zinc-blende BeSe [F-43m] by DFT (PBEsol) => maximum zone-centre phonon frequency ω_max of the modelled cell 612.4 cm⁻¹
Ba2O6TiZr [P4mm, #99] by DFT (PBEsol) => maximum zone-centre phonon frequency ω_max of the modelled cell 754.9 cm⁻¹
AlAsGaSb [Pmm2, #25] by PET-OMat-S (machine-learned potential) => maximum zone-centre phonon frequency ω_max of the modelled cell 330.3 cm⁻¹, formation energy referenced to the P-4m2 phases of Al2SbAs and Ga2SbAs 1.503 meV/atom
CaI4Pb [P2/m, #10] by PBEsol+D3(BJ) => maximum zone-centre phonon frequency ω_max of the modelled cell 213.0 cm⁻¹, formation energy referenced to the P-3m1 phases of PbI2 and CaI2 0.573 meV/atom
MoW2O9 [P-3m1] by DFT (PBEsol) => maximum zone-centre phonon frequency ω_max of the modelled cell 1030 cm⁻¹
MgO [F-43m, #216] by DFT (PBEsol) => maximum zone-centre phonon frequency ω_max of the modelled cell 520.6 cm⁻¹
As2SeS2 [Cm] by r²SCAN+rVV10 => maximum zone-centre phonon frequency ω_max of the modelled cell 340.0 cm⁻¹, formation energy referenced to the C2/m phases of As2Se3 and As2S3 10.47 meV/atom
AgBr6InK2 [Fm-3m, #225] by DFT-LDA => maximum zone-centre phonon frequency ω_max of the modelled cell 197.6 cm⁻¹
AuF5Li2 [Cmcm, #63] by DFT (PBE) => maximum zone-centre phonon frequency ω_max of the modelled cell 646.3 cm⁻¹
Ga2InN12Sc8Y [C2/m, #12] by PET-MAD-S 1.6 (machine-learned potential) => maximum zone-centre phonon frequency ω_max of the modelled cell 699.9 cm⁻¹
Mo2Se3Te3W, free-standing 2D crystal by Stillinger-Weber (force field) => maximum zone-centre phonon frequency ω_max of the modelled cell 371.4 cm⁻¹
Ge2Nb4SiSn3 [Imm2, #44] by MACE-MPA-0 (machine-learned potential) => maximum zone-centre phonon frequency ω_max of the modelled cell 331.2 cm⁻¹
Mg2SSe [P4/mmm, #123] by PET-OMat-S (machine-learned potential) => maximum zone-centre phonon frequency ω_max of the modelled cell 252.4 cm⁻¹, formation energy referenced to the Fm-3m phases of MgS and MgSe 22.70 meV/atom
MgO4Zn3 [Pm-3m, #221] by DFT (PBE) => maximum zone-centre phonon frequency ω_max of the modelled cell 452.9 cm⁻¹, formation energy referenced to the Fm-3m phases of MgO and ZnO -4.989 meV/atom
Hg2PbS5Sn2 [I4/mmm, #139] by PET-OMat-S (machine-learned potential) => maximum zone-centre phonon frequency ω_max of the modelled cell 230.3 cm⁻¹
Bi2SeS2 [Pnma] by PET-OMat-S (machine-learned potential) => maximum zone-centre phonon frequency ω_max of the modelled cell 274.8 cm⁻¹
Al3BGaN8Sc3 [Pm, #6] by PET-OMat-S (machine-learned potential) => maximum zone-centre phonon frequency ω_max of the modelled cell 1087 cm⁻¹
GeSi3 [P-4m2, #115] by GFN1-xTB (tight binding) => maximum zone-centre phonon frequency ω_max of the modelled cell 435.2 cm⁻¹, ΔE_mix vs. Fd-3m Si and Fd-3m Ge -71.54 meV/atom
Ni3PbS2Sn [R-3m, #166] by DFT (PBE) (remark: doubtful: differences from other cells or methods may come from unequal k-meshes, smearings or other settings) => maximum zone-centre phonon frequency ω_max of the modelled cell 359.3 cm⁻¹
Hg2TeSe [P-4m2] by PET-MAD-S 1.6+D3(BJ) (machine-learned potential) => maximum zone-centre phonon frequency ω_max of the modelled cell 162.7 cm⁻¹, formation energy referenced to the F-43m phases of HgTe and HgSe 9.826 meV/atom
LaInO3 [R-3c] by SevenNet-0 (machine-learned potential) => maximum zone-centre phonon frequency ω_max of the modelled cell 593.3 cm⁻¹
AlGa3N4 [P-43m, #215] by PBEsol+D3(BJ)-ATM => maximum zone-centre phonon frequency ω_max of the modelled cell 703.5 cm⁻¹, formation energy referenced to the F-43m phases of AlN and GaN 1.256 meV/atom
SrPSe3, sheet by DFT (PBEsol) => maximum zone-centre phonon frequency ω_max of the modelled cell 479.1 cm⁻¹
Hg4Zn2SeS2Te3 [Pm] by PET-OMAD-S (machine-learned potential) => maximum zone-centre phonon frequency ω_max of the modelled cell 275.4 cm⁻¹, formation energy referenced to the Pm phases of Hg4Zn2Se3Te3 and Hg4Zn2S3Te3 -1.557 meV/atom
HfZrSi2SeS [Imm2] by DFT (PBEsol) => maximum zone-centre phonon frequency ω_max of the modelled cell 413.4 cm⁻¹, formation energy referenced to the P4mm phases of Zr2Si2SeS and Hf2Si2SeS -0.002 meV/atom
Cd2SeS [P-4m2] by DFT (PBEsol) => maximum zone-centre phonon frequency ω_max of the modelled cell 270.1 cm⁻¹, formation energy referenced to the F-43m phases of CdSe and CdS 5.772 meV/atom
Na2Li2AgCl3Br2 [Imm2] by DFT (PBEsol) => maximum zone-centre phonon frequency ω_max of the modelled cell 300.9 cm⁻¹
Bi3S6Sb, free-standing 2D crystal by PET-MAD-S 1.6 (machine-learned potential) => maximum zone-centre phonon frequency ω_max of the modelled cell 313.2 cm⁻¹, alloy formation energy referenced to the corresponding Sb2S3 and Bi2S3 sheets 11.81 meV/atom
AlGa2P3 [I-4m2, #119] by r2SCAN meta-GGA => maximum zone-centre phonon frequency ω_max of the modelled cell 453.1 cm⁻¹
GeHfN4Si [P21/m, #11] by PET-MAD-S 1.6+D3(BJ) (machine-learned potential) => maximum zone-centre phonon frequency ω_max of the modelled cell 998.8 cm⁻¹
AlO14Sc2Si4Y [C2, #5] by DFT (PBE) => maximum zone-centre phonon frequency ω_max of the modelled cell 1071 cm⁻¹
NaLi3C2O6 [C2/m] by DFT (PBEsol) => maximum zone-centre phonon frequency ω_max of the modelled cell 1474 cm⁻¹